First-principles data

Q: What does PBE0-D3(BJ)//ωB97X-D3(BJ) give for the gas-phase dissociative ionization e⁻ + WOS → WS + O⁺ + 2 e⁻ (remark: not checked against measurements; a ground state's spin is unsure)?
A: The thermochemical threshold energy at 0 K is 20.86 eV.

Task: estimate the ωB97M-V//ωB97X-D3(BJ) result for the electron-induced cleavage of a free SnO(OH) molecule into neutral SnO, the OH⁺ fragment ion and 2 outgoing electrons (remark: not checked against measurements).
Answer: thermochemical threshold energy at 0 K 14.99 eV

Task: estimate the r2SCAN-D4//ωB97X-D3(BJ) result for the WCl2⁻ + Cl dissociation channel of electron attachment to an isolated WCl3 molecule (remark: not checked against measurements; a ground state's spin is unsure).
Answer: thermochemical threshold energy at 0 K 2.87 eV

Q: What does r2SCAN-D4//ωB97X-D3(BJ) give for the gas-phase ion-pair formation e⁻ + GaCpMe2 → GaMe2⁺ + Cp⁻ + e⁻ (remark: not checked against measurements)?
A: The thermochemical threshold energy at 0 K is 7.14 eV.

Q: What does B2GP-PLYP-D3(BJ)//ωB97X-D3(BJ) give for the gas-phase ion-pair formation e⁻ + GeH3(vinyl) → GeH2(vinyl)⁺ + H⁻ + e⁻ (remark: not checked against measurements)?
A: The thermochemical threshold energy at 0 K is 10.00 eV.

Task: estimate the PBE0-D3(BJ)//ωB97X-D3(BJ) result for the gas-phase dissociative electron attachment e⁻ + SiH2Et → SiH2⁻ + C2H5 (remark: not checked against measurements).
Answer: thermochemical threshold energy at 0 K 1.48 eV

Q: What does r2SCAN-D4//ωB97X-D3(BJ) give for the BiI2⁻ + I dissociation channel of electron attachment to an isolated BiI3 molecule (remark: not checked against measurements)?
A: The thermochemical threshold energy at 0 K is -0.69 eV.

Task: estimate the B2GP-PLYP-D3(BJ)//ωB97X-D3(BJ) result for the gas-phase ion-pair formation e⁻ + InMe2(StBu) → InMe2⁺ + StBu⁻ + e⁻ (remark: not checked against measurements).
Answer: thermochemical threshold energy at 0 K 7.04 eV

Task: estimate the B2GP-PLYP-D3(BJ)//ωB97X-D3(BJ) result for the gas-phase dissociative ionization e⁻ + C2F5Br → CF3CFBr + F⁺ + 2 e⁻ (parent molecule: bromopentafluoroethane) (remark: this method's mean absolute error is over its lab check's limit).
Answer: thermochemical threshold energy at 0 K 22.20 eV

Task: estimate the CCSD(T)//ωB97X-D3(BJ) result for the gas-phase DEA reaction e⁻ + ZnH → Zn + H⁻ (remark: not checked against measurements).
Answer: thermochemical threshold energy at 0 K 0.12 eV

Task: estimate the r2SCAN-D4//ωB97X-D3(BJ) result for the gas-phase dissociative electron attachment e⁻ + CuH(acac) → Cu(acac) + H⁻ (acac: acetylacetonato) (remark: not checked against measurements).
Answer: thermochemical threshold energy at 0 K 1.57 eV

Q: What does PBE0-D3(BJ)//ωB97X-D3(BJ) give for ion-pair production in the gas phase (e + AgCl(NH3) → Ag(NH3)⁺ + Cl⁻ + e) (remark: not checked against measurements)?
A: The thermochemical threshold energy at 0 K is 6.51 eV.

Q: What does PBE0-D3(BJ)//ωB97X-D3(BJ) give for the gas-phase dissociative ionization e⁻ + TMDSO → (CH3)2SiHOSi(CH3)2 + H⁺ + 2 e⁻ (parent molecule: 1,1,3,3-tetramethyldisiloxane) (remark: not checked against measurements)?
A: The thermochemical threshold energy at 0 K is 17.44 eV.

Task: estimate the PBE0-D3(BJ)//ωB97X-D3(BJ) result for the gas-phase ion-pair formation e⁻ + AlHMe2 → AlHMe⁺ + CH3⁻ + e⁻ (remark: not checked against measurements).
Answer: thermochemical threshold energy at 0 K 10.12 eV

Task: estimate the B2GP-PLYP-D3(BJ)//ωB97X-D3(BJ) result for the gas-phase dissociative ionization e⁻ + MoFCl5 → MoFCl4 + Cl⁺ + 2 e⁻ (remark: not checked against measurements).
Answer: thermochemical threshold energy at 0 K 14.52 eV

Task: estimate the PBE0-D3(BJ)//ωB97X-D3(BJ) result for the electron-induced loss of a singly charged oxygen cation from gas-phase VOF3 leaving neutral VF3 and 2 free electrons (remark: not checked against measurements).
Answer: thermochemical threshold energy at 0 K 19.13 eV